Calculations on Sn on Hf's site next to interstitial O in monoclinic HfO2 (space group P21/c) (charge +1, spin 1/2, about C1 symmetry, nucleus: O with 1 Sn at 2.03 Å, 2 Hf at 2.08 to 2.13 Å and 1 O at 2.32 Å, 2.32 Å from the atom with the most spin) with HSE06 yield a ¹⁷O HFC principal value A_ii (lowest in magnitude) of -2.01 MHz, a principal component of A(¹⁷O) with the second-largest magnitude of -2.36 MHz, a ¹⁷O HFC principal value A_ii (greatest in magnitude) of -38.8 MHz and a core-polarization contribution to the ¹⁷O isotropic hyperfine coupling constant of 10.0 MHz.
With HSE06, we obtain for Zn_Al-Zn_Al in α-Al2O3 (charge +1, spin 3/2, about C1 symmetry, nucleus: O with 3 Al at 1.85 to 1.97 Å and 1 Zn at 2.07 Å, 2.69 Å from the atom with the most spin) (remark: the ground state is unsure) a ¹⁷O HFC principal value A_ii (lowest in magnitude) of 2.43 MHz, a principal component of A(¹⁷O) with the second-largest magnitude of 3.19 MHz, a ¹⁷O HFC principal value A_ii (greatest in magnitude) of -32.4 MHz and a core-polarization contribution to the ¹⁷O isotropic hyperfine coupling constant of 10.1 MHz.